triclinic AlGa7O12 in P-1, at 600 K | DFT-r2SCAN | median mean free path of heat carriers 44 nm | median group velocity of heat-carrying phonons 3.8 km/s | median relaxation time τ of the heat carriers 9.1 ps
LaIr2Si2 in P4/nmm | PBEsol+SOC | a-axis plasma energy 4.3 eV | c-axis plasma frequency 1.7 eV
monoclinic ZrYO3 in C2 | DFT-r2SCAN | elastic modulus c44 74.4 GPa | elastic modulus c55 85.2 GPa | elastic modulus c66 83.2 GPa | elastic modulus c15 2.0 GPa | elastic modulus c25 1.8 GPa | elastic modulus c35 0.4 GPa
Fe5Si3O12 in Cc | r2SCAN+U and HSE06 | elastic modulus c46 -0.4 GPa
triclinic SrBa3Si8O8N8 in P1 | DFT-r2SCAN (remark: without LO-TO splitting) | highest optical phonon frequency at Γ 1085 cm-1
NdAuGe in P63mc | r2SCAN+SOC (remark: The undoped crystal's own electrons and holes change the coefficient by 10 μV/K or more up to 10²⁰ per cm³ at 300 K, up to 10²¹ at 600 K and up to 10²¹ at 900 K, and the second set's often at heavier doping and lower temperature too. Those values, of which some even have their sign reversed, hang on the overlap, and on giving electrons and holes the same relaxation time. r2SCAN can close a real gap) | intrinsic a-axis conductivity normalised by the relaxation time τ at 300 K 110 ×10¹⁸ per Ω m s | intrinsic a-axis conductivity normalised by the relaxation time τ at 600 K 110 ×10¹⁸ per Ω m s | intrinsic a-axis conductivity normalised by the relaxation time τ at 900 K 110 ×10¹⁸ per Ω m s | intrinsic electrical conductivity in the c direction divided by the relaxation time at 300 K 39 ×10¹⁸ per Ω m s | intrinsic electrical conductivity in the c direction divided by the relaxation time at 600 K 43 ×10¹⁸ per Ω m s | intrinsic electrical conductivity in the c direction divided by the relaxation time at 900 K 47 ×10¹⁸ per Ω m s
Sm3BeCrS7 in P63, at 600 K | DFT-r2SCAN | cutoff frequency for 50% of the phonon heat transport in 100 nm grains 46 cm-1 | cutoff frequency for 90% of the phonon heat transport in 100 nm grains 174 cm-1
rhombohedral Ag7SiF12 in R-3 | DFT-r2SCAN (remark: has imaginary modes) | wavenumber of the most imaginary phonon mode -43 cm-1
Sr2Ag(PO4)2 in C2/m, at 600 K | DFT-r2SCAN | frequency below which phonons contribute 50% of κ_L 52 cm-1 | frequency below which phonons contribute 90% of κ_L 241 cm-1
tetragonal pentamolybdenum trisilicide, at 300 K | DFT-r2SCAN (remark: metallic, and in good metals electrons carry most of the heat; the lattice part leaves out scattering by electrons, so may be too high) | electronic thermal conductivity from the Wiedemann–Franz law at 300 K 17 W/mK | a-axis lattice thermal conductivity 14 W/mK | LTC along the b-axis 14 W/mK | κ_L along c 17 W/mK; vs expt.: thermal conductivity 21.771 W/(m K) (293 K), thermal conductivity 21.8 W/(m K) (293 K, 14.2% bound Si)
Ba3SrIr2O9 in C2/c | DFT-r2SCAN | mean onsite force constant of the barium atoms 61 N/m | mean onsite force constant of the strontium atoms 180 N/m | mean onsite force constant of the iridium atoms 726 N/m | mean onsite force constant of the oxygen atoms 163 N/m
monoclinic Pd2BaS4 in P2_1/m, at 300 K | DFT-r2SCAN | median mean free path of heat carriers 30 nm | median group velocity of heat-carrying phonons 2.0 km/s | median relaxation time τ of the heat carriers 14 ps